First-principles data

formula	symmetry	functional	result
trigonal Rb2Pb2AsP	P3m1	r²SCAN+rVV10 shifted to the HSE06 gap	calculated absorption onset energy minus bandgap 0.16 eV; optical absorption edge at 10 μm⁻¹ (direct transitions only) 1.71 eV; optical absorption coefficient for vertical transitions at a wavelength of 589 nm 19 per μm; ideal solar cell efficiency for a 0.5 μm thick absorber with direct absorption only 22.4 %
MnRhAl2	P4/mmm	r2SCAN	closest Rh–Al contact distance 2.56 Å; closest Mn–Al contact distance 2.64 Å
monoclinic barium platinum silicide (BaPt2Si2)	C2/c	r2SCAN	intensity reflection coefficient at 450 nm 41 %; intensity reflection coefficient at 550 nm 44 %; intensity reflection coefficient at 633 nm 47 %; intensity reflection coefficient at 650 nm 47 %
cubic intermetallic ScMgNiRh	F-43m	r2SCAN	reflectance dip wavelength 450 nm; reflectance at the dip minimum 34 %